Crystal & Case & Functional & Remark & Result \\
\hline
amorphous InGaZnO_x (In/Ga/Zn molar ratio 1/3/6) & In atom (bonded to 5 O at 2.10 to 2.18 Å), pristine, quenched model 5 & HSE06 on r2SCAN geometries & such values missed their lab check, which had only other elements; a learned potential made the glass & ¹¹⁵In C_Q 348 MHz \\
reaction Ni(iPr-amd)2(g) + 4 AlH3(N(CH3)3)(g) → NiAl3(s) + AlH2(iPr-amd)(g) + 4 N(CH3)3(g) + 2 CH3CHCH2(g) + CH3CN(g) + 9/2 H2(g) + NH3(g) & iPr-amd: N,N'-diisopropylacetamidinate & ωB97M-V with measured sublimation enthalpies and rev-vdW-DF2's formation energy of the solid & this method missed its lab check & heat of reaction at 298 K (ΔH) -1.27 eV \\
bare (110)-oriented tungsten surface & C atom (bonded to 2 H, N and C; one of 2 alike) of intact adsorbed trimethyl(pyrrolidino)silane, surface coverage 0.88 nm⁻² & PBEsol ΔSCF on r2SCAN+rVV10 geometries & its lab check passed, but had no case like this & C 1s BE (vs. EF, one-point calibration to experiment) 285.67 eV \\
amorphous InGaZnO_x (In/Ga/Zn molar ratio 2/3/1) & Ga atom (neighbours O at 1.82, 1.83 and 1.86 Å; H at 1.64 Å; nearest metal Ga at 3.01 Å; 1.64 Å from the defect) at an O vacancy holding two H (charge +2; as one H on metal and a hydroxyl; the missing O was bonded to 1 In and 2 Ga; nearest metals Ga at 1.9 Å, In at 1.9 Å, Ga at 3.1 Å, Ga at 3.2 Å and Ga at 3.6 Å) & DFT-r2SCAN & such values missed their lab check; a learned potential made the glass; includes a lasting rearrangement of the glass & gallium-71 quadrupolar coupling C_Q 11.8 MHz; quadrupolar asymmetry 0.23 \\